K₃Ce₂PrS₆ (space group C2/m) by r2SCAN+rVV10 shifted to the HSE06 gap → long-wavelength index of refraction 2.01, clamped-ion dielectric permittivity ε(∞) 4.05, index of refraction at 589 nm 2.07, Δn (long-wavelength limit) 0.105, birefringence value (Δn) at λ = 589 nm 0.124, Vd 22
CsBiHg2S4 (space group I222) by r2SCAN shifted to the HSE06 gap+SOC → long-wavelength index of refraction 2.55, clamped-ion dielectric permittivity ε(∞) 6.50, index of refraction at 589 nm 3.11, Δn (long-wavelength limit) 0.442, birefringence value (Δn) at λ = 589 nm 0.686, E_onset (direct absorption, α = 1/μm) 1.85 eV
C₁₃H₁₀BrNO₂ (space group P-1) by r2SCAN+rVV10 shifted to the HSE06 gap → long-wavelength index of refraction 1.89, clamped-ion dielectric permittivity ε(∞) 3.58, index of refraction at 589 nm 2.00, Δn (long-wavelength limit) 0.607, birefringence value (Δn) at λ = 589 nm 0.755, Vd 9.8
CaPt₄P₆ (space group C2/c) by r2SCAN shifted to the HSE06 gap → long-wavelength index of refraction 4.03, clamped-ion dielectric permittivity ε(∞) 16.3, index of refraction at 589 nm 4.53, Δn (long-wavelength limit) 0.208, birefringence value (Δn) at λ = 589 nm 0.128, E_onset (direct absorption, α = 1/μm) 0.98 eV
CeCo(PO₄)₂ (space group C2/m) by r2SCAN+U shifted to the HSE06 gap → long-wavelength index of refraction 2.07, clamped-ion dielectric permittivity ε(∞) 4.30, index of refraction at 589 nm 2.13, Δn (long-wavelength limit) 0.045, birefringence value (Δn) at λ = 589 nm 0.614, E_onset (direct absorption, α = 1/μm) 1.62 eV
RbBeMnS₃ (space group Cmcm) by r2SCAN shifted to the HSE06 gap → long-wavelength index of refraction 2.37, clamped-ion dielectric permittivity ε(∞) 5.63, index of refraction at 589 nm 2.75, Δn (long-wavelength limit) 0.362, birefringence value (Δn) at λ = 589 nm 0.901, E_onset (direct absorption, α = 1/μm) 2.19 eV
MgMnI₄ (space group R-3m) by r2SCAN+U+rVV10 shifted to the HSE06 gap → long-wavelength index of refraction 2.09, clamped-ion dielectric permittivity ε(∞) 4.38, index of refraction at 589 nm 2.16, Δn (long-wavelength limit) 0.044, birefringence value (Δn) at λ = 589 nm 0.053, Vd 23
BaMg2As2 (space group Pnma) by r2SCAN+rVV10 shifted to the HSE06 gap → long-wavelength index of refraction 2.86, clamped-ion dielectric permittivity ε(∞) 8.19, index of refraction at 589 nm 3.33, Δn (long-wavelength limit) 0.088, birefringence value (Δn) at λ = 589 nm 0.064, E_onset (direct absorption, α = 1/μm) 2.22 eV
Sr₂PbSnO₆ (space group P2₁/c) by r2SCAN shifted to the HSE06 gap → long-wavelength index of refraction 2.12, clamped-ion dielectric permittivity ε(∞) 4.51, index of refraction at 589 nm 2.26, Δn (long-wavelength limit) 0.011, birefringence value (Δn) at λ = 589 nm 0.009, E_onset (direct absorption, α = 1/μm) 2.65 eV
C₆H₁₇AsN₂O₅ (space group P-1) by r2SCAN+rVV10 shifted to the HSE06 gap → long-wavelength index of refraction 1.60, clamped-ion dielectric permittivity ε(∞) 2.56, index of refraction at 589 nm 1.61, Δn (long-wavelength limit) 0.039, birefringence value (Δn) at λ = 589 nm 0.040, Vd 66
FrCu₂Cl₃ (space group Cmcm) by r2SCAN+rVV10 shifted to the HSE06 gap → long-wavelength index of refraction 1.83, clamped-ion dielectric permittivity ε(∞) 3.36, index of refraction at 589 nm 1.87, Δn (long-wavelength limit) 0.033, birefringence value (Δn) at λ = 589 nm 0.034, Vd 34
Ag₃PO₄ (space group R3c) by r2SCAN shifted to the HSE06 gap → long-wavelength index of refraction 1.97, clamped-ion dielectric permittivity ε(∞) 3.89, index of refraction at 589 nm 2.04, Δn (long-wavelength limit) 0.005, birefringence value (Δn) at λ = 589 nm 0.007, E_onset (direct absorption, α = 1/μm) 2.58 eV [measured: Ag3PO4 (cubic H2_1, P-43n): refractive index = 1.975 (at 589 nm)]
AgPb₂Cl₅ (space group C2/c) by r2SCAN+rVV10 shifted to the HSE06 gap → long-wavelength index of refraction 2.13, clamped-ion dielectric permittivity ε(∞) 4.55, index of refraction at 589 nm 2.21, Δn (long-wavelength limit) 0.054, birefringence value (Δn) at λ = 589 nm 0.064, Vd 22
MgCN₂ (space group Pnma) by r2SCAN shifted to the HSE06 gap → long-wavelength index of refraction 1.89, clamped-ion dielectric permittivity ε(∞) 3.59, index of refraction at 589 nm 1.93, Δn (long-wavelength limit) 0.526, birefringence value (Δn) at λ = 589 nm 0.565, Vd 39
CuMg₂InS₄ (space group I-42m) by r2SCAN shifted to the HSE06 gap → long-wavelength index of refraction 2.25, clamped-ion dielectric permittivity ε(∞) 5.05, index of refraction at 589 nm 2.41, Δn (long-wavelength limit) 0.071, birefringence value (Δn) at λ = 589 nm 0.116, E_onset (direct absorption, α = 1/μm) 2.44 eV
MnFeSi₂O₆ (space group C2/c) by r2SCAN+U shifted to the HSE06 gap → long-wavelength index of refraction 1.73, clamped-ion dielectric permittivity ε(∞) 3.01, index of refraction at 589 nm 1.76, Δn (long-wavelength limit) 0.039, birefringence value (Δn) at λ = 589 nm 0.042, Vd 48